Simulation summary

With r²SCAN, we obtain for SnCl2 (space group P21/c) an electronic permittivity of 4.25.

With r²SCAN, we obtain for trigonal Na₂Ta₆B₃S₆ (space group #162) an energy of formation of -1.16 eV per atom.

With r²SCAN+rVV10, we obtain for Pb2(SO4)F2 (space group C2/c) a density of 7.11 g/cm³, an energy above competing phases of -2 meV/atom and a cohesive energy of 4.45 eV/atom. In experiments on it, the density is 6.96 g/cm³ (grandreefite, single crystal, calculated from X-ray cell).

Calculations on tetragonal Ta₈W₃Re₅Se₂ (space group #99) with r²SCAN+rVV10 yield a density of 16.84 g/cm³, a cohesive energy of 8.04 eV/atom and a states at Fermi level of 0.473 per eV per atom.

With r²SCAN, we obtain for SrCuBi (space group P63/mmc) a shear modulus of 32 GPa and a Young's modulus of 78 GPa.

With r²SCAN, we obtain for orthorhombic TiV₂RuP₄ (space group #18) a volume of 14.3 Å³ per atom.

With GGA-PBE, we obtain for tetragonal tantalum monoboride (space group #141) a density of 14.01 g/cm³, an energy above competing phases of 21 meV/atom, a cohesive energy of 7.99 eV/atom and a states at Fermi level of 0.24 per eV per atom. When TaB (orthorhombic, Cmcm) is measured, the density is 14.2 g/cm³ (298 K).

With GGA-PBE, we obtain for rhombohedral Cs₅GdO₄ (space group #146) a net moment of 0.70 μB per atom.